Calculated properties

intermetallic BaPtSn (space group P213)
functional: r2SCAN meta-GGA
median phonon energy weighted by contribution to the resistivity at 77 K: 8.0 meV

K2S7Sb4 (space group C2/c), for T = 300 K
functional: r²SCAN+rVV10
phonon thermal conductivity in the a direction inside one 100 nm grain: 0.61 W/(m·K)
lattice thermal conductivity along the b axis within a single 100 nm grain: 0.49 W/(m·K)
lattice contribution to the thermal conductivity along c within one grain of size 100 nm: 0.68 W/(m·K)